MgBeSe2 (P-4m2) was studied in r2SCAN+D3(BJ) (remark: doubtful: it includes the strain energy of another functional's geometry), where its enthalpy of mixing ΔH_mix from the F-43m end members MgSe and BeSe equals 76.61 meV per atom.